Relaxed structures from a DFT study of Si on Ni's site at the 1/2⟨110⟩ edge dislocation in Ni (Fm-3m)

They can include metastable forms and reference structures, such as a clean host or a free molecule. Learned potentials proposed many of the starting structures, and made any amorphous part.

The defect in the dipole's cell (Ni743Si, net moment 475.7 μB), relaxed in RPBE with the first 504 atoms held:
744
Lattice="39.1815 0 0 0.065 24.6281 2.177 0 0 8.7077" pbc="T T T"
Ni 5.108 1.244 0.644
Ni 7.734 1.296 0.631
Ni 10.379 1.299 0.629
Ni 13.014 1.258 0.639
Ni 28.683 6.847 0.636
Ni 23.668 6.92 0.636
Ni 26.174 6.865 0.636
Ni 31.193 6.863 0.636
Ni 33.701 6.915 0.635
Ni 21.172 7.009 0.636
Ni 36.202 7.001 0.634
Ni 18.698 7.128 0.649
Ni 38.684 7.111 0.64
Ni 26.06 0.731 0.725
Ni 23.46 0.802 0.715
Ni 20.858 0.911 0.698
Ni 18.248 1.038 0.679
Ni 39.068 1.021 0.682
Ni 2.495 1.144 0.663
Ni 15.633 1.165 0.658
Ni 1.95 7.242 0.672
Ni 16.267 7.271 0.694
Ni 4.35 7.377 0.751
Ni 13.881 7.39 0.792
Ni 6.726 7.414 0.866
Ni 9.112 7.386 0.933
Ni 11.504 7.396 0.901
Ni 17.029 3.124 1.344
Ni 3.725 3.226 1.322
Ni 14.4 3.247 1.309
Ni 6.372 3.305 1.284
Ni 9.052 3.316 1.261
Ni 11.738 3.307 1.273
Ni 24.807 2.797 1.403
Ni 27.382 2.752 1.409
Ni 29.956 2.751 1.409
Ni 32.53 2.794 1.404
Ni 22.227 2.881 1.39
Ni 35.106 2.874 1.392
Ni 19.637 2.994 1.37
Ni 37.691 2.981 1.375
Ni 1.107 3.103 1.352
Ni 24.971 8.947 1.364
Ni 22.498 9.021 1.375
Ni 20.04 9.131 1.393
Ni 0.614 9.246 1.412
Ni 17.6 9.268 1.424
Ni 20.211 15.354 1.45
Ni 3.046 9.382 1.454
Ni 15.171 9.404 1.471
Ni 5.475 9.473 1.51
Ni 12.743 9.474 1.529
Ni 17.768 15.489 1.479
Ni 15.308 15.595 1.495
Ni 5.393 15.655 1.505
Ni 7.874 15.692 1.512
Ni 10.355 15.694 1.513
Ni 12.835 15.663 1.506
Ni 7.901 9.487 1.557
Ni 10.321 9.48 1.565
Ni 7.706 5.32 1.839
Ni 10.4 5.315 1.826
Ni 4.979 5.29 1.928
Ni 13.115 5.297 1.888
Ni 18.449 5.08 2.047
Ni 2.304 5.186 2.016
Ni 15.824 5.208 1.991
Ni 26.131 4.813 2.101
Ni 28.675 4.793 2.104
Ni 31.219 4.811 2.102
Ni 23.583 4.872 2.093
Ni 33.765 4.868 2.095
Ni 21.026 4.964 2.076
Ni 36.318 4.956 2.081
Ni 38.884 5.065 2.058
Ni 23.775 11.042 2.103
Ni 21.322 11.14 2.126
Ni 6.521 23.87 2.143
Ni 9.123 23.899 2.14
Ni 11.729 23.88 2.143
Ni 18.88 11.273 2.152
Ni 1.777 11.389 2.175
Ni 16.441 11.41 2.183
Ni 4.22 11.498 2.208
Ni 13.998 11.509 2.219
Ni 6.668 11.551 2.242
Ni 21.547 17.353 2.184
Ni 19.109 17.493 2.223
Ni 16.632 17.608 2.233
Ni 4.101 17.68 2.233
Ni 6.608 17.737 2.232
Ni 11.627 17.743 2.233
Ni 14.134 17.693 2.233
Ni 9.118 17.758 2.233
Ni 22.154 23.455 2.208
Ni 19.539 23.582 2.188
Ni 1.325 23.69 2.171
Ni 16.931 23.709 2.169
Ni 3.924 23.797 2.155
Ni 14.329 23.814 2.152
Ni 9.111 11.559 2.261
Ni 11.552 11.55 2.251
Ni 1.19 1.083 2.85
Ni 16.941 1.103 2.846
Ni 3.801 1.199 2.83
Ni 14.324 1.217 2.825
Ni 6.419 1.277 2.813
Ni 9.055 1.302 2.806
Ni 11.7 1.285 2.81
Ni 29.938 6.85 2.813
Ni 24.92 6.888 2.813
Ni 27.428 6.852 2.813
Ni 32.447 6.885 2.813
Ni 22.418 6.961 2.812
Ni 34.953 6.954 2.812
Ni 19.931 7.065 2.817
Ni 37.446 7.053 2.812
Ni 0.732 7.174 2.829
Ni 17.476 7.196 2.843
Ni 22.589 13.151 2.85
Ni 24.76 0.761 2.898
Ni 22.16 0.853 2.884
Ni 19.554 0.973 2.865
Ni 37.765 0.959 2.868
Ni 3.156 7.313 2.882
Ni 15.07 7.342 2.914
Ni 20.15 13.279 2.883
Ni 17.709 13.417 2.911
Ni 2.961 13.516 2.931
Ni 15.26 13.531 2.935
Ni 5.305 19.762 2.947
Ni 7.85 19.805 2.942
Ni 10.393 19.809 2.942
Ni 12.938 19.773 2.947
Ni 5.539 7.412 2.986
Ni 12.693 7.405 3.028
Ni 5.42 13.593 2.951
Ni 7.882 13.627 2.967
Ni 10.342 13.628 2.97
Ni 12.802 13.6 2.956
Ni 20.642 19.477 3.014
Ni 18.051 19.599 2.978
Ni 15.489 19.701 2.958
Ni 7.917 7.398 3.088
Ni 10.31 7.385 3.107
Ni 7.709 3.316 3.446
Ni 10.396 3.313 3.439
Ni 38.988 3.041 3.541
Ni 18.335 3.058 3.535
Ni 2.413 3.166 3.515
Ni 15.718 3.189 3.505
Ni 5.044 3.275 3.48
Ni 13.074 3.287 3.467
Ni 26.21 8.926 3.536
Ni 23.733 8.979 3.546
Ni 28.669 2.746 3.586
Ni 23.518 2.835 3.574
Ni 26.095 2.769 3.584
Ni 31.243 2.767 3.585
Ni 33.817 2.83 3.576
Ni 20.934 2.935 3.558
Ni 36.397 2.925 3.561
Ni 21.267 9.072 3.56
Ni 18.818 9.197 3.583
Ni 38.576 9.179 3.574
Ni 1.832 9.315 3.608
Ni 16.385 9.34 3.623
Ni 21.427 15.282 3.606
Ni 18.992 15.424 3.644
Ni 3.975 21.765 3.647
Ni 6.55 21.832 3.638
Ni 11.697 21.841 3.638
Ni 14.274 21.78 3.647
Ni 9.123 21.859 3.636
Ni 4.26 9.437 3.658
Ni 13.957 9.45 3.677
Ni 6.689 9.487 3.714
Ni 9.111 9.482 3.743
Ni 11.531 9.481 3.729
Ni 16.54 15.546 3.665
Ni 4.155 15.623 3.677
Ni 14.072 15.634 3.678
Ni 6.633 15.678 3.686
Ni 9.115 15.697 3.69
Ni 11.595 15.683 3.687
Ni 22.068 21.431 3.714
Ni 19.453 21.563 3.685
Ni 16.857 21.684 3.663
Ni 9.055 5.318 4.001
Ni 11.751 5.312 4.023
Ni 6.346 5.315 4.052
Ni 14.48 5.262 4.12
Ni 19.742 5.019 4.241
Ni 37.598 5.008 4.248
Ni 0.997 5.125 4.218
Ni 17.145 5.144 4.201
Ni 3.63 5.245 4.156
Ni 24.858 4.838 4.275
Ni 27.404 4.798 4.28
Ni 29.947 4.797 4.28
Ni 32.491 4.835 4.277
Ni 22.306 4.915 4.263
Ni 35.04 4.909 4.266
Ni 22.548 11.086 4.291
Ni 20.1 11.204 4.315
Ni 17.661 11.343 4.344
Ni 2.625 23.747 4.339
Ni 5.222 23.839 4.325
Ni 15.63 23.765 4.337
Ni 7.821 23.89 4.318
Ni 10.426 23.895 4.318
Ni 13.029 23.852 4.323
Ni 2.998 11.449 4.368
Ni 5.444 11.532 4.402
Ni 12.774 11.536 4.413
Ni 15.22 11.467 4.377
Ni 7.89 11.559 4.431
Ni 10.331 11.557 4.436
Ni 20.335 17.426 4.386
Ni 17.874 17.554 4.407
Ni 5.354 17.713 4.409
Ni 12.881 17.723 4.41
Ni 15.385 17.654 4.41
Ni 7.863 17.752 4.409
Ni 10.373 17.755 4.41
Ni 23.463 23.399 4.395
Ni 20.846 23.517 4.375
Ni 18.234 23.647 4.355
Ni 18.248 1.038 5.032
Ni 39.068 1.021 5.036
Ni 2.495 1.144 5.017
Ni 5.109 1.244 4.998
Ni 15.633 1.165 5.012
Ni 7.734 1.296 4.985
Ni 10.379 1.299 4.983
Ni 13.014 1.258 4.993
Ni 28.683 6.847 4.99
Ni 23.668 6.92 4.989
Ni 26.174 6.865 4.99
Ni 31.193 6.863 4.99
Ni 33.701 6.915 4.989
Ni 21.172 7.009 4.99
Ni 36.202 7.001 4.988
Ni 18.698 7.128 5.003
Ni 38.684 7.111 4.994
Ni 1.95 7.242 5.026
Ni 16.267 7.271 5.048
Ni 21.369 13.211 5.044
Ni 26.06 0.731 5.079
Ni 23.46 0.802 5.069
Ni 20.858 0.911 5.052
Ni 4.35 7.376 5.105
Ni 13.881 7.39 5.146
Ni 18.93 13.349 5.075
Ni 16.486 13.479 5.1
Ni 4.189 13.56 5.118
Ni 6.651 13.615 5.137
Ni 9.112 13.63 5.148
Ni 11.572 13.618 5.142
Ni 14.032 13.571 5.123
Ni 4.031 19.727 5.128
Ni 14.212 19.741 5.128
Ni 16.768 19.653 5.144
Ni 6.578 19.788 5.12
Ni 9.122 19.812 5.119
Ni 11.665 19.796 5.121
Ni 6.726 7.414 5.22
Ni 21.957 19.413 5.221
Ni 19.341 19.54 5.171
Ni 9.112 7.386 5.287
Ni 11.504 7.395 5.255
Ni 6.372 3.305 5.638
Ni 9.051 3.316 5.615
Ni 11.738 3.307 5.626
Ni 22.227 2.881 5.744
Ni 35.106 2.874 5.746
Ni 19.637 2.994 5.724
Ni 37.691 2.981 5.728
Ni 1.107 3.103 5.706
Ni 17.029 3.124 5.698
Ni 3.725 3.226 5.675
Ni 14.4 3.247 5.663
Ni 24.971 8.947 5.717
Ni 22.498 9.021 5.729
Ni 20.04 9.131 5.746
Ni 24.807 2.797 5.757
Ni 27.382 2.752 5.762
Ni 29.956 2.751 5.763
Ni 32.53 2.794 5.758
Ni 0.614 9.246 5.765
Ni 17.6 9.268 5.778
Ni 3.046 9.382 5.808
Ni 15.171 9.404 5.825
Ni 20.211 15.354 5.804
Ni 17.768 15.489 5.833
Ni 15.308 15.595 5.849
Ni 18.153 21.625 5.85
Ni 2.686 21.719 5.832
Ni 15.564 21.736 5.831
Ni 5.263 21.803 5.819
Ni 12.985 21.815 5.818
Ni 7.837 21.851 5.813
Ni 10.41 21.855 5.814
Ni 5.475 9.473 5.864
Ni 7.901 9.487 5.911
Ni 10.321 9.48 5.919
Ni 12.743 9.474 5.883
Ni 5.393 15.655 5.858
Ni 7.874 15.692 5.866
Ni 10.355 15.694 5.867
Ni 12.835 15.663 5.86
Ni 20.758 21.497 5.875
Ni 7.706 5.32 6.193
Ni 10.4 5.315 6.18
Ni 13.115 5.297 6.241
Ni 15.824 5.208 6.345
Ni 4.98 5.29 6.282
Ni 23.583 4.872 6.447
Ni 33.765 4.868 6.449
Ni 21.026 4.964 6.43
Ni 36.318 4.956 6.435
Ni 18.449 5.08 6.401
Ni 38.884 5.065 6.412
Ni 2.304 5.186 6.37
Ni 26.131 4.813 6.455
Ni 28.675 4.793 6.458
Ni 31.219 4.811 6.456
Ni 23.775 11.042 6.457
Ni 21.322 11.14 6.479
Ni 18.88 11.273 6.506
Ni 1.777 11.389 6.529
Ni 16.441 11.41 6.537
Ni 21.547 17.353 6.537
Ni 19.539 23.582 6.542
Ni 1.325 23.69 6.525
Ni 16.931 23.709 6.523
Ni 3.924 23.797 6.508
Ni 14.329 23.814 6.506
Ni 6.521 23.87 6.497
Ni 9.123 23.899 6.494
Ni 11.729 23.88 6.496
Ni 4.22 11.498 6.562
Ni 13.998 11.509 6.572
Ni 6.668 11.551 6.596
Ni 9.111 11.559 6.614
Ni 11.552 11.55 6.605
Ni 19.109 17.493 6.577
Ni 16.632 17.608 6.587
Ni 4.101 17.68 6.587
Ni 6.608 17.737 6.586
Ni 11.627 17.743 6.587
Ni 14.134 17.693 6.587
Ni 9.118 17.758 6.587
Ni 22.154 23.455 6.562
Ni 22.16 0.853 7.238
Ni 19.554 0.973 7.219
Ni 37.765 0.959 7.222
Ni 1.19 1.083 7.204
Ni 16.941 1.103 7.2
Ni 3.801 1.199 7.184
Ni 14.324 1.217 7.179
Ni 6.419 1.277 7.167
Ni 9.056 1.302 7.16
Ni 11.699 1.285 7.164
Ni 29.938 6.85 7.167
Ni 24.92 6.888 7.167
Ni 27.428 6.852 7.167
Ni 32.447 6.885 7.167
Ni 22.418 6.961 7.166
Ni 34.953 6.954 7.166
Ni 19.931 7.065 7.171
Ni 37.446 7.053 7.167
Ni 0.732 7.174 7.183
Ni 17.476 7.196 7.197
Ni 3.156 7.313 7.236
Ni 22.589 13.151 7.204
Ni 20.15 13.279 7.237
Ni 24.76 0.761 7.252
Ni 15.07 7.342 7.268
Ni 5.539 7.412 7.34
Ni 17.709 13.417 7.265
Ni 2.961 13.516 7.285
Ni 15.26 13.531 7.289
Ni 5.42 13.593 7.305
Ni 7.882 13.627 7.321
Ni 10.342 13.628 7.324
Ni 12.802 13.6 7.31
Ni 18.051 19.599 7.332
Ni 15.489 19.701 7.312
Ni 5.305 19.762 7.3
Ni 7.85 19.805 7.296
Ni 10.393 19.809 7.296
Ni 12.938 19.773 7.301
Ni 7.917 7.398 7.442
Ni 12.694 7.405 7.382
Ni 20.642 19.477 7.368
Ni 10.31 7.385 7.461
Ni 5.044 3.275 7.834
Ni 7.709 3.316 7.8
Ni 10.396 3.314 7.793
Ni 13.074 3.287 7.821
Ni 28.669 2.746 7.94
Ni 23.518 2.835 7.928
Ni 26.095 2.769 7.938
Ni 31.243 2.767 7.939
Ni 33.817 2.83 7.93
Ni 20.934 2.935 7.912
Ni 36.397 2.925 7.915
Ni 38.988 3.041 7.895
Ni 18.335 3.058 7.889
Ni 2.413 3.167 7.869
Ni 15.718 3.19 7.859
Ni 26.21 8.926 7.89
Ni 23.733 8.979 7.9
Ni 21.267 9.072 7.914
Ni 18.818 9.197 7.937
Ni 38.576 9.179 7.928
Ni 1.832 9.315 7.962
Ni 16.385 9.34 7.977
Ni 4.26 9.437 8.012
Ni 13.957 9.45 8.031
Ni 21.427 15.282 7.961
Ni 18.992 15.424 7.998
Ni 16.54 15.546 8.019
Ni 4.155 15.623 8.031
Ni 14.072 15.634 8.032
Ni 6.633 15.678 8.04
Ni 9.115 15.697 8.045
Ni 11.595 15.683 8.042
Ni 19.453 21.563 8.038
Ni 16.857 21.684 8.016
Ni 3.975 21.765 8.001
Ni 6.55 21.832 7.992
Ni 11.697 21.841 7.992
Ni 14.274 21.78 8.001
Ni 9.123 21.859 7.99
Ni 6.689 9.487 8.068
Ni 9.111 9.482 8.098
Ni 11.531 9.481 8.083
Ni 22.068 21.431 8.067
Ni 6.346 5.315 8.406
Ni 9.054 5.318 8.355
Ni 11.751 5.312 8.377
Ni 3.63 5.245 8.51
Ni 14.48 5.262 8.474
Ni 24.858 4.838 8.629
Ni 27.404 4.798 8.634
Ni 29.947 4.797 8.635
Ni 32.491 4.835 8.631
Ni 22.306 4.915 8.617
Ni 35.04 4.909 8.62
Ni 19.742 5.019 8.595
Ni 37.598 5.008 8.602
Ni 0.997 5.125 8.572
Ni 17.145 5.144 8.556
Ni 22.548 11.086 8.645
Ni 20.1 11.204 8.669
Ni 17.661 11.343 8.698
Ni 2.998 11.449 8.722
Ni 15.22 11.467 8.731
Ni 20.335 17.426 8.74
Ni 23.463 23.399 8.749
Ni 20.846 23.517 8.729
Ni 18.234 23.647 8.709
Ni 2.625 23.747 8.694
Ni 5.222 23.839 8.679
Ni 15.63 23.765 8.691
Ni 7.821 23.89 8.672
Ni 10.426 23.895 8.672
Ni 13.029 23.852 8.677
Ni 5.444 11.532 8.757
Ni 12.774 11.536 8.767
Ni 7.89 11.559 8.785
Ni 10.331 11.557 8.79
Ni 17.874 17.554 8.761
Ni 5.354 17.713 8.763
Ni 12.881 17.723 8.764
Ni 15.385 17.654 8.764
Ni 7.863 17.752 8.763
Ni 10.373 17.755 8.764
Ni 21.369 13.211 9.398
Ni 18.93 13.349 9.429
Ni 16.486 13.479 9.454
Ni 4.189 13.56 9.472
Ni 6.651 13.615 9.491
Ni 9.112 13.63 9.502
Ni 11.572 13.618 9.496
Ni 14.032 13.571 9.477
Ni 19.341 19.54 9.525
Ni 4.031 19.727 9.482
Ni 14.212 19.741 9.482
Ni 16.768 19.653 9.498
Ni 6.578 19.788 9.475
Ni 9.121 19.812 9.473
Ni 11.665 19.796 9.475
Ni 21.957 19.413 9.576
Ni 20.758 21.497 10.229
Ni 18.153 21.625 10.204
Ni 2.686 21.719 10.186
Ni 15.564 21.736 10.185
Ni 5.263 21.803 10.173
Ni 12.985 21.815 10.173
Ni 7.837 21.851 10.168
Ni 10.41 21.855 10.168
Ni 28.667 0.705 0.727
Ni 31.269 0.726 0.726
Ni 33.865 0.795 0.715
Ni 36.462 0.898 0.698
Ni 25.07 15.135 1.346
Ni 27.449 8.913 1.356
Ni 29.931 8.911 1.356
Ni 32.411 8.943 1.363
Ni 34.887 9.012 1.372
Ni 37.35 9.118 1.386
Ni 32.337 15.128 1.351
Ni 22.641 15.216 1.405
Ni 34.771 15.2 1.416
Ni 37.195 15.345 1.455
Ni 0.456 15.473 1.482
Ni 2.918 15.581 1.496
Ni 28.712 17.222 1.928
Ni 31.113 17.21 1.948
Ni 26.318 17.205 1.978
Ni 26.234 10.991 2.083
Ni 28.695 10.975 2.074
Ni 31.156 10.986 2.083
Ni 33.618 11.033 2.102
Ni 36.073 11.129 2.123
Ni 38.518 11.256 2.147
Ni 23.94 17.223 2.092
Ni 33.478 17.191 2.132
Ni 35.859 17.348 2.198
Ni 38.302 17.479 2.23
Ni 1.601 17.591 2.235
Ni 27.403 23.311 2.238
Ni 30.053 23.303 2.235
Ni 32.678 23.346 2.224
Ni 24.772 23.356 2.227
Ni 35.288 23.442 2.204
Ni 37.903 23.569 2.188
Ni 27.479 13.049 2.787
Ni 29.921 13.046 2.789
Ni 25.034 13.074 2.814
Ni 32.365 13.061 2.82
Ni 27.363 0.712 2.904
Ni 29.968 0.71 2.904
Ni 32.567 0.756 2.899
Ni 35.164 0.845 2.884
Ni 34.811 13.139 2.852
Ni 37.252 13.268 2.883
Ni 0.511 13.4 2.91
Ni 36.795 19.465 3.009
Ni 0.197 19.583 2.977
Ni 2.756 19.685 2.958
Ni 34.149 19.34 3.07
Ni 23.294 19.355 3.088
Ni 26.019 19.294 3.189
Ni 28.715 19.289 3.222
Ni 31.425 19.287 3.183
Ni 28.69 8.908 3.532
Ni 31.171 8.922 3.536
Ni 33.651 8.972 3.544
Ni 26.282 15.124 3.498
Ni 28.701 15.124 3.477
Ni 31.123 15.12 3.499
Ni 36.121 9.061 3.555
Ni 33.551 15.149 3.565
Ni 23.854 15.164 3.553
Ni 35.977 15.276 3.615
Ni 38.413 15.411 3.649
Ni 1.685 15.53 3.667
Ni 32.741 21.317 3.742
Ni 35.371 21.421 3.706
Ni 37.984 21.549 3.684
Ni 1.395 21.666 3.664
Ni 24.706 21.326 3.75
Ni 27.379 21.293 3.781
Ni 30.071 21.286 3.775
Ni 27.507 17.217 4.117
Ni 29.9 17.212 4.109
Ni 25.126 17.199 4.209
Ni 32.277 17.188 4.222
Ni 25.004 11.011 4.269
Ni 27.464 10.978 4.253
Ni 29.925 10.976 4.253
Ni 32.387 11.003 4.269
Ni 34.847 11.076 4.29
Ni 37.297 11.191 4.311
Ni 0.557 11.323 4.337
Ni 22.747 17.28 4.321
Ni 34.655 17.274 4.347
Ni 37.073 17.416 4.397
Ni 0.356 17.538 4.411
Ni 2.849 17.639 4.412
Ni 26.085 23.326 4.411
Ni 28.729 23.301 4.415
Ni 31.368 23.318 4.41
Ni 33.986 23.393 4.392
Ni 36.597 23.506 4.373
Ni 39.205 23.63 4.357
Ni 28.698 13.044 4.96
Ni 31.141 13.049 4.978
Ni 23.811 13.105 5.009
Ni 26.257 13.057 4.975
Ni 33.59 13.093 5.015
Ni 36.032 13.203 5.045
Ni 28.666 0.705 5.081
Ni 31.269 0.726 5.08
Ni 33.865 0.796 5.069
Ni 36.463 0.9 5.053
Ni 38.471 13.335 5.074
Ni 1.734 13.462 5.098
Ni 1.478 19.636 5.143
Ni 35.488 19.404 5.208
Ni 38.092 19.526 5.167
Ni 24.655 19.314 5.32
Ni 32.803 19.306 5.297
Ni 27.375 19.289 5.391
Ni 30.073 19.28 5.386
Ni 27.45 8.914 5.71
Ni 29.931 8.911 5.71
Ni 32.411 8.943 5.717
Ni 34.887 9.012 5.726
Ni 37.35 9.119 5.74
Ni 25.069 15.135 5.701
Ni 27.492 15.124 5.659
Ni 29.908 15.113 5.658
Ni 32.335 15.119 5.698
Ni 22.64 15.216 5.759
Ni 34.761 15.211 5.77
Ni 37.19 15.346 5.811
Ni 0.455 15.474 5.837
Ni 2.917 15.581 5.85
Ni 0.1 21.61 5.85
Ni 26.04 21.301 5.945
Ni 31.412 21.287 5.94
Ni 23.383 21.371 5.908
Ni 34.061 21.368 5.901
Ni 36.681 21.487 5.872
Ni 28.729 21.287 5.959
Ni 26.314 17.205 6.333
Ni 28.705 17.219 6.281
Ni 31.082 17.177 6.322
Ni 26.235 10.991 6.437
Ni 28.695 10.975 6.428
Ni 31.156 10.986 6.438
Ni 23.938 17.223 6.446
Ni 33.617 11.033 6.457
Ni 36.073 11.13 6.477
Ni 38.518 11.257 6.501
Ni 33.436 17.225 6.49
Ni 37.902 23.569 6.542
Ni 35.845 17.348 6.556
Ni 38.297 17.479 6.584
Ni 1.599 17.592 6.589
Ni 27.406 23.308 6.591
Ni 30.052 23.303 6.591
Ni 32.678 23.347 6.58
Ni 24.772 23.356 6.581
Ni 35.293 23.448 6.56
Ni 29.919 13.043 7.142
Ni 27.479 13.051 7.142
Ni 35.163 0.844 7.238
Ni 25.035 13.074 7.168
Ni 32.365 13.07 7.172
Ni 34.813 13.138 7.205
Ni 37.252 13.269 7.237
Ni 27.363 0.712 7.257
Ni 29.969 0.709 7.258
Ni 32.567 0.755 7.252
Ni 0.511 13.4 7.264
Ni 0.197 19.583 7.331
Ni 2.756 19.685 7.312
Ni 23.293 19.355 7.441
Ni 34.181 19.364 7.411
Ni 36.798 19.465 7.362
Ni 31.431 19.247 7.542
Ni 26.021 19.295 7.543
Ni 28.719 19.288 7.569
Ni 28.707 15.129 7.831
Ni 28.69 8.908 7.886
Ni 31.171 8.923 7.89
Ni 33.65 8.973 7.898
Ni 36.121 9.061 7.909
Ni 26.284 15.126 7.852
Ni 31.128 15.128 7.858
Ni 23.855 15.165 7.907
Ni 33.548 15.16 7.917
Ni 35.973 15.28 7.968
Ni 38.412 15.411 8.002
Ni 1.685 15.53 8.021
Ni 37.985 21.55 8.038
Ni 1.395 21.666 8.017
Ni 24.707 21.326 8.104
Ni 27.382 21.293 8.132
Ni 30.075 21.282 8.131
Ni 32.737 21.304 8.097
Ni 35.377 21.428 8.066
Ni 27.518 17.219 8.473
Ni 29.941 17.227 8.475
Ni 25.005 11.011 8.623
Ni 27.465 10.98 8.607
Ni 29.926 10.977 8.608
Ni 32.387 11.006 8.623
Ni 34.847 11.076 8.644
Ni 25.133 17.2 8.563
Si 32.278 17.159 8.57
Ni 37.297 11.19 8.664
Ni 0.557 11.323 8.691
Ni 22.75 17.28 8.675
Ni 34.605 17.29 8.702
Ni 37.062 17.416 8.749
Ni 33.983 23.389 8.746
Ni 36.599 23.508 8.728
Ni 39.206 23.631 8.71
Ni 0.351 17.538 8.765
Ni 2.846 17.639 8.765
Ni 26.086 23.325 8.764
Ni 28.729 23.301 8.768
Ni 31.369 23.316 8.763
Ni 28.7 13.048 9.314
Ni 26.258 13.058 9.329
Ni 31.142 13.052 9.33
Ni 23.811 13.105 9.363
Ni 33.588 13.096 9.365
Ni 36.032 13.2 9.397
Ni 38.472 13.334 9.428
Ni 1.735 13.461 9.452
Ni 38.09 19.525 9.521
Ni 1.477 19.636 9.497
Ni 32.79 19.241 9.64
Ni 35.493 19.405 9.566
Ni 24.653 19.314 9.672
Ni 27.373 19.291 9.744
Ni 30.04 19.303 9.751
Ni 27.494 15.126 10.011
Ni 29.909 15.118 10.019
Ni 34.055 21.351 10.25
Ni 36.683 21.487 10.227
Ni 0.101 21.609 10.204
Ni 26.039 21.302 10.298
Ni 28.717 21.296 10.316
Ni 31.418 21.283 10.288
Ni 23.383 21.371 10.262
